Computed values

According to r²SCAN, CrNi₂Ga₂ in P4/nmm, #129 has a volume of 12.2 A^3/atom.

According to r2SCAN+rVV10, CoHf₂Se₆ in R3̄m, #166 has a ρ of 7.35 g/cc, an energy relative to the most stable decomposition products of 178 meV atom⁻¹, a crystal binding energy relative to isolated atoms of 4.81 eV atom⁻¹ and an electronic DOS g(E_F) of 0.41 per eV per atom.

According to HSE06, Cu₃AsTe₄ in I4̄2m, #121 has a calculated E_gap of 0.00 eV.

According to r2SCAN+rVV10, the (101) Hg₂PoTe surface in Pbam, #55 has a surface energy γ of 0.29 J m-2.